(Ta, N) co-doped rutile TiO$_2$ with 1 Ta replacing Ti and 1 N replacing O in 16 formula units, lowest arrangement found, stress-free, space group Cm, the ideal rutile cell's axes a ≤ b; PBEsol (remark: the same calculation in r2SCAN+rVV10 missed its lab check; functionals disagree on how polar it is; the cell is polar, so this may be a frozen ferroelectric's response; undoped rutile TiO2 comes out much too soft); polar soft-mode frequency ω$_{SM}$ along a 48 1/cm; polar soft-mode frequency ω$_{SM}$ along b 48 1/cm; soft-mode frequency (E ∥ c) 46 1/cm; soft-mode fraction of the ionic dielectric tensor component ε$_{ion}$,aa 0.36; fractional soft-mode contribution to ε$_{ion}$ along b 0.36; c-axis soft-mode contribution normalized to the c-axis ionic dielectric constant 0.68
*MoCl$_4$ → *MoCl$_3$ + *Cl over Mo(110); rev-vdW-DF2 (remark: the barrier may be too low, as DFT didn't follow the whole path; it probably has a faster way to split); d$_{TS}$(Mo-Cl), breaking bond 3.28 Å; absolute value of the transition-state imaginary frequency, frozen slab 87 1/cm; net adsorbate charge at the transition state from Bader analysis -1.75 e; ΔE$_{ZPE}$‡ for the forward reaction -0.01 eV
N_O in a-InGaZnO$_4$, charge +1, as N bonded to an O, with O bonded to Ga at 1.99 Å, Zn at 2.34 Å, Zn at 2.47 Å, and N bonded to Ga at 1.94 Å, In at 2.16 Å, In at 2.23 Å; r2SCAN (remark: a learned potential made the glass); bond length d(O-N) 1.525 Å; ω$_{max}$ of the defect (harmonic, host fixed) 760 1/cm; atoms-in-molecules (AIM) charge on that oxygen atom -0.86 e; atoms-in-molecules (AIM) charge on that nitrogen atom -0.91 e
BuSH adsorbed on diamond(100)-(2×1), with one H on each dimer atom, coverage 0.99 per nm², intact; r2SCAN+rVV10; deformation energy of the substrate 0.00 eV; adsorbate deformation energy 0.00 eV; adsorbate-surface interaction energy E$_{int}$ at the adsorbed geometry -0.45 eV; adsorption energy contribution from nonlocal vdW correlation -0.35 eV
reaction Ti(N(CH3)2)Cl* → TiCl* + N(CH3)2* on Si-terminated C54-TiSi2(111); RPBE//rev-vdW-DF2 (remark: the top lies below the separated reactants or products); transition-state energy relative to the adsorbed reactant 0.02 eV
amorphous SiO$_2$ film surface with an areal OH density of 4.1/nm², reaction C6H15OSi* + H* → C6H16OSi at a full inhibitor layer of butyl(dimethylamino)dimethylsilane (bound by SiMe2(nBu)(NMe2) + H* → SiC6H15* + C2H7N; 2.1 per nm²), 1.45 nm² cell; transition-state theory on r2SCAN+rVV10 (remark: this method missed its lab check on layers' densities and losses; a higher saddle may lie on the way; an unconfirmed saddle; one patch of a glass that a learned potential made; the saddle covers only part of the step; the slab has a lower form; with estimated vibrations); log10 of the net rate per site in s⁻¹ at 150 °C, ignoring competing reactions -14.3; log10 of the net rate per site in s⁻¹ at 250 °C, ignoring competing reactions -7.8; log10 of the net rate per site in s⁻¹ at 350 °C, ignoring competing reactions -3.7; log10 of the net rate per site in s⁻¹ at 450 °C, ignoring competing reactions -1.1
anatase titanium dioxide [I4$_1$/amd], substitutional iridium on the titanium site; r2SCAN with HSE06 band edges (remark: spin-orbit coupling matters here, and is left out; less sure for a partly filled d or f shell; an unsure finite-size correction; the carriers may be the host's own; a charge may not be stable; the host's gap is unsure); transition level ε(5+/4+) measured from the VBM 0.33 eV; transition level ε(5+/4+) measured down from the CBM 3.30 eV
the aqueous equilibrium [TiO(OH)4]²⁻ + Cl⁻ + H⁺ ⇌ [TiO2Cl(OH)]²⁻ + 2 H2O; PBE0-D3(BJ)/SMD//B3LYP-D4 with 12 explicit outer waters (remark: not checked against measurements, and ωB97M-V/SMD's mean absolute error on binding constants is 1.8 log units); log K at 25 °C 2.5
EtNH2 adsorbed on Si0.5Ge0.5(100)-(2×1), with one H on each dimer atom, coverage 0.82 per nm², intact; ωB97M-V//r2SCAN+rVV10 (remark: not checked against measurements; one random arrangement of the alloy); energy of adsorption, negative when adsorption is favorable -0.40 eV
gas-phase dissociative ionization e⁻ + AsMe → As + CH3⁺ + 2 e⁻; PBE0-D3(BJ)//ωB97X-D3(BJ) (remark: not checked against measurements); thermochemical threshold E$_{th}$(0 K) 12.41 eV
wurtzite Zn$_{0.67}$Mg$_{0.33}$O:Ti with 2.08% cation-site substitution and 2.08% of cation sites vacant for charge compensation, stress-free, one quasi-random Zn30Mg16TiO48 cell; r2SCAN (remark: not checked against measurements); unit-cell edge length a 3.258 Å; lattice constant c 5.160 Å
Zn vacancy close to the interface between an amorphous HfO$_2$ layer and the amorphous InGaZn$_4$O$_7$ beneath it, 2.2 Å into the amorphous InGaZn4O7 from interface 1; HSE06 (remark: one site in one model; the defect moves or rebonds away from this site; includes a wider rearrangement of the stack; this method missed its lab check); +2/-2 trap level above the valence band edge of amorphous InGaZn$_4$O$_7$ 1.32 eV; +1/-2 trap level above the valence band edge of amorphous InGaZn$_4$O$_7$ 1.31 eV
amorphous Al$_2$O$_3$ film surface with an areal OH density of 7.2/nm², reaction C3H9OSi* + H* → C3H10OSi at a full inhibitor layer of chlorotrimethylsilane (bound by SiMe3Cl + H* → SiC3H9* + HCl; 2.7 per nm²), 1.11 nm² cell; r2SCAN+rVV10 (remark: this method missed its lab check on layers' densities and losses; one patch of a glass that a learned potential made; the slab has a lower form); activation barrier 0.47 eV; E$_{rxn}$, adsorbed final state 0.33 eV; overall reaction energy to the desorbed, non-interacting products 1.38 eV; desorption energy of the gaseous by-product 1.06 eV
PtSi [Pnma], free-standing 1.03 nm diameter [010] nanowire, 20 atoms per repeat, as Pt10Si10; RPBE on rescaled r2SCAN geometries (remark: this method missed its lab check on elements' work functions); Φ 4.68 eV
bare Mo(110) versus α-cristobalite SiO2(101) with 4.9 NH2 per nm², initial uptake of MoCl5 after the inhibitor (dimethylamino)trimethylsilane (100 Pa; a layer with a one-molecule gap in each cell wherever it stays), precursor at 10 Pa; transition-state theory on r2SCAN+rVV10 (no better than guessing on published processes) (remark: this method missed its lab check on sticking probabilities; first steps on ideal surfaces, not a film's selectivity; the slab has a lower form; this approach missed its lab check on selectivity; uptake on Mo(110) may be too high); log10 of the uptake rate on Mo(110) over that on aminated cristobalite (250 °C) 0.0; log10 of the uptake rate on Mo(110) over that on aminated cristobalite (400 °C) 0.0; log10 of the uptake rate on Mo(110) over that on aminated cristobalite (550 °C) 0.1
O interstitial in an amorphous Ga-Zn mixed oxide (Ga:Zn = 5:1 by moles of metal), at a site where it rests at charge 0 as a peroxide ion, with O bonded to Ga at 1.94 Å, Ga at 2.03 Å, and O bonded to Ga at 1.91 Å, Ga at 2.08 Å, Fermi level at the conduction band minimum, against ½O2; r2SCAN (remark: a learned potential made the glass; not checked against measurements, and a related check on crystals missed; one site in one model); defect formation energy, q = 0 1.04 eV; defect formation energy, q = -2 -2.12 eV